Computed values

the Mg-Rh-Zn-Ga compound MgRh4ZnGa2 in P4/mmm (P4/mmm order with 33% unlike pairs) was studied in DFT-r2SCAN, where its density of states within about 0.4 eV of the Fermi level equals 0.286 states/eV per atom and its energy relative to the P4/mmm order with 100% unlike pairs equals 16.65 meV/atom.
Ge2STe in R3m (-1.5% biaxial strain in the (0001) plane) was studied in DFT-PBEsol, where its volume equals 22.1 Å³ per atom.
Within rev-vdW-DF2, Mo3S5Se in P3m1 is found to have a volume of 18.2 Å³ per atom.
Pt6GeSi2 in Fmmm (-0.8% biaxial strain in the (001) plane) was studied in DFT-r2SCAN, where its volume equals 15.7 Å³ per atom.
Within MACE-MPA-0 (machine-learned potential), the cerium bismuth telluride CeBiTe in P4/nmm (-4.5% biaxial strain in the (100) plane) is found to have a volume of 30.0 Å³ per atom.
SrRuFeO6 in P-31c (-1.5% biaxial strain in the (0001) plane) was studied in M05 (remark: doubtful), where its net magnetic moment equals 0.00 μB per atom.
Experiment gives Co0.4Ni0.6 (alloy, Fm-3m) a magnetic anisotropy constant of -0.0074 MJ/m³ (293 K, K1; composition in %). Co2Ni3 in I4/mmm was studied in DFT-PBEsol, where its spin polarisation near the Fermi level equals -70.59 %, its magnetocrystalline anisotropy (positive for an easy axis) equals 0.036 meV/atom, its magnetocrystalline anisotropy per volume (positive for an easy axis) equals 0.557 MJ/m³ and its orbital moment of the most magnetic element equals 0.075 μB.
Within DFT-r2SCAN, the V-Mn-Fe compound V5MnFe4 in P4/mmm (remark: doubtful) is found to have an elastic constant C13 of 44.46 GPa, an elastic constant C33 of 249.3 GPa, an elastic constant C44 of 101.0 GPa, a largest spin moment on one atom of 2.984 μB, an orbital moment of the most magnetic element of 0.044 μB and a Poisson's ratio (Hill average) of 0.155.